Calculated properties

1. monoclinic Cu$_2$BS$_3$ [Cc], T/K = 300: r2SCAN (remark: metallic, and in good metals electrons carry most of the heat; the lattice part leaves out scattering by electrons, so may be too high) phonon thermal conductivity 9.6 W/m·K, isotope-pure lattice thermal conductivity (LTC) 9.7 W/m·K, lattice contribution to the thermal conductivity with 100 nm grains 4.1 W/m·K, phonon thermal diffusivity D$_{ph}$ 4.3 mm²/s, constant-volume volumetric heat capacity ρc_v 2.26 MJ/(m³ K), anharmonic linewidth/frequency (heat-capacity-weighted, %) 1.7
2. RbCr5Se8 [C2/m], at 300 K: r2SCAN phonon thermal conductivity 2.5 W/m·K, isotope-pure lattice thermal conductivity (LTC) 2.5 W/m·K, lattice contribution to the thermal conductivity with 100 nm grains 1.9 W/m·K, phonon thermal diffusivity D$_{ph}$ 1.4 mm²/s, constant-volume volumetric heat capacity ρc_v 1.76 MJ/(m³ K), anharmonic linewidth/frequency (heat-capacity-weighted, %) 1.7
3. tetragonal Ag$_2$MgSiS$_4$ [I$\bar{4}$2m], T/K = 300: r2SCAN phonon thermal conductivity 1.2 W/m·K, isotope-pure lattice thermal conductivity (LTC) 1.2 W/m·K, lattice contribution to the thermal conductivity with 100 nm grains 0.99 W/m·K, phonon thermal diffusivity D$_{ph}$ 0.70 mm²/s, constant-volume volumetric heat capacity ρc_v 1.69 MJ/(m³ K), anharmonic linewidth/frequency (heat-capacity-weighted, %) 5.2
4. tetragonal AgCu$_2$TaS$_4$ [P$\bar{4}$2m], T/K = 300: r2SCAN lattice thermal conductivity along the a axis 3.7 W/m·K, lattice thermal conductivity κ$_l$ in the b direction 3.7 W/m·K, c-axis lattice thermal conductivity 2.6 W/m·K
5. monoclinic Mg$_5$CdS$_6$ [C2/m], T/K = 600: r2SCAN phonon thermal conductivity 2.4 W/m·K, isotope-pure lattice thermal conductivity (LTC) 2.4 W/m·K, lattice contribution to the thermal conductivity with 100 nm grains 1.9 W/m·K, phonon thermal diffusivity D$_{ph}$ 1.1 mm²/s, constant-volume volumetric heat capacity ρc_v 2.23 MJ/(m³ K), anharmonic linewidth/frequency (heat-capacity-weighted, %) 6.1
6. cubic MgZrIrIn [F$\bar{4}$3m], T/K = 300: r2SCAN phonon thermal conductivity 5.8 W/m·K, isotope-pure lattice thermal conductivity (LTC) 5.9 W/m·K, lattice contribution to the thermal conductivity with 100 nm grains 4.3 W/m·K, phonon thermal diffusivity D$_{ph}$ 2.7 mm²/s, constant-volume volumetric heat capacity ρc_v 2.16 MJ/(m³ K), anharmonic linewidth/frequency (heat-capacity-weighted, %) 1.2
7. monoclinic Sr$_3$CoRuO$_6$ [C2/c], T/K = 300: r2SCAN+U phonon thermal conductivity 3.1 W/m·K, isotope-pure lattice thermal conductivity (LTC) 3.2 W/m·K, lattice contribution to the thermal conductivity with 100 nm grains 2.4 W/m·K, phonon thermal diffusivity D$_{ph}$ 1.2 mm²/s, constant-volume volumetric heat capacity ρc_v 2.55 MJ/(m³ K), anharmonic linewidth/frequency (heat-capacity-weighted, %) 3.0
8. orthorhombic Tl$_2$SnO$_3$ [Pnma], T/K = 300: r2SCAN lattice thermal conductivity along the a axis 0.75 W/m·K, lattice thermal conductivity κ$_l$ in the b direction 3.2 W/m·K, c-axis lattice thermal conductivity 0.45 W/m·K
9. beta-iron tetraphosphide [C2/c], T/K = 600: r2SCAN lattice thermal conductivity along the a axis 26 W/m·K, lattice thermal conductivity κ$_l$ in the b direction 21 W/m·K, c-axis lattice thermal conductivity 19 W/m·K
10. orthorhombic Sr$_2$CaP$_4$ [Fdd2], T/K = 300: r2SCAN+rVV10 phonon thermal conductivity 2.3 W/m·K, isotope-pure lattice thermal conductivity (LTC) 2.3 W/m·K, lattice contribution to the thermal conductivity with 100 nm grains 1.5 W/m·K, phonon thermal diffusivity D$_{ph}$ 1.5 mm²/s, constant-volume volumetric heat capacity ρc_v 1.54 MJ/(m³ K), anharmonic linewidth/frequency (heat-capacity-weighted, %) 2.5
11. Zr3AlC2 MAX phase [P63/mmc], at 600 K: r2SCAN (remark: metallic, and in good metals electrons carry most of the heat; by r2SCAN, their part is 23 W/(m K) at 300 K; the lattice part leaves out scattering by electrons, so may be too high) phonon thermal conductivity 4.1 W/m·K, isotope-pure lattice thermal conductivity (LTC) 4.3 W/m·K, lattice contribution to the thermal conductivity with 100 nm grains 3.1 W/m·K, phonon thermal diffusivity D$_{ph}$ 1.7 mm²/s, constant-volume volumetric heat capacity ρc_v 2.44 MJ/(m³ K), anharmonic linewidth/frequency (heat-capacity-weighted, %) 6.6
12. trigonal Li$_2$EuSiO$_4$ [P3$_1$21], T/K = 300: r2SCAN phonon thermal conductivity 3.5 W/m·K, isotope-pure lattice thermal conductivity (LTC) 3.5 W/m·K, lattice contribution to the thermal conductivity with 100 nm grains 2.5 W/m·K, phonon thermal diffusivity D$_{ph}$ 1.3 mm²/s, constant-volume volumetric heat capacity ρc_v 2.60 MJ/(m³ K), anharmonic linewidth/frequency (heat-capacity-weighted, %) 2.1
13. monoclinic CaO$_2$ (calcium peroxide) [C2/c], T/K = 300: r2SCAN lattice thermal conductivity along the a axis 13 W/m·K, lattice thermal conductivity κ$_l$ in the b direction 14 W/m·K, c-axis lattice thermal conductivity 12 W/m·K
14. monoclinic SrMnSi$_2$O$_6$ [C2/c], T/K = 300: r2SCAN+U phonon thermal conductivity 4.4 W/m·K, isotope-pure lattice thermal conductivity (LTC) 4.4 W/m·K, lattice contribution to the thermal conductivity with 100 nm grains 3.4 W/m·K, phonon thermal diffusivity D$_{ph}$ 1.8 mm²/s, constant-volume volumetric heat capacity ρc_v 2.37 MJ/(m³ K), anharmonic linewidth/frequency (heat-capacity-weighted, %) 1.9
15. trigonal DyCrTeO$_6$ [P$\bar{3}$1c], T/K = 600: r2SCAN+U phonon thermal conductivity 5.6 W/m·K, isotope-pure lattice thermal conductivity (LTC) 5.6 W/m·K, lattice contribution to the thermal conductivity with 100 nm grains 4.2 W/m·K, phonon thermal diffusivity D$_{ph}$ 1.8 mm²/s, constant-volume volumetric heat capacity ρc_v 3.09 MJ/(m³ K), anharmonic linewidth/frequency (heat-capacity-weighted, %) 1.8
16. monoclinic InGa$_2$N$_3$ [Cc], T/K = 300: r2SCAN lattice thermal conductivity along the a axis 68 W/m·K, lattice thermal conductivity κ$_l$ in the b direction 60 W/m·K, c-axis lattice thermal conductivity 67 W/m·K